Calculated properties

1. Hf<sub>2</sub>Al<sub>3</sub>C<sub>4</sub> in #194: r²SCAN (remark: has imaginary modes) most negative vibrational frequency of the lattice -53 1/cm, frequency of the highest phonon mode 864 1/cm
2. maricite NaMnPO<sub>4</sub> in #62: r²SCAN+U (remark: has imaginary modes) most negative vibrational frequency of the lattice -23 1/cm, frequency of the highest phonon mode 1136 1/cm, highest zone-centre LO frequency 1136 1/cm
3. YBiO<sub>4</sub> in #88: r²SCAN (remark: has imaginary modes) most negative vibrational frequency of the lattice -25 1/cm, frequency of the highest phonon mode 660 1/cm, highest zone-centre LO frequency 651 1/cm
4. SrY<sub>2</sub>TiN<sub>4</sub> in #63: r²SCAN (remark: has imaginary modes) most negative vibrational frequency of the lattice -11 1/cm, frequency of the highest phonon mode 845 1/cm, highest zone-centre LO frequency 845 1/cm
5. Rb<sub>4</sub>NaHg<sub>3</sub>F<sub>12</sub> in #229: r²SCAN (remark: has imaginary modes) most negative vibrational frequency of the lattice -60 1/cm
6. Sr<sub>2</sub>InO<sub>3</sub>F in #129: r²SCAN (remark: has imaginary modes) most negative vibrational frequency of the lattice -118 1/cm, frequency of the highest phonon mode 740 1/cm, highest zone-centre LO frequency 708 1/cm
7. Sn(BF4)2 in C2/m: r²SCAN+rVV10 (remark: has imaginary modes) most negative vibrational frequency of the lattice -84 1/cm, frequency of the highest phonon mode 1198 1/cm, highest zone-centre LO frequency 1197 1/cm
8. Sr<sub>3</sub>MgSi<sub>2</sub>O<sub>8</sub> in #164: r²SCAN (remark: has imaginary modes) most negative vibrational frequency of the lattice -69 1/cm, frequency of the highest phonon mode 1118 1/cm, highest zone-centre LO frequency 1118 1/cm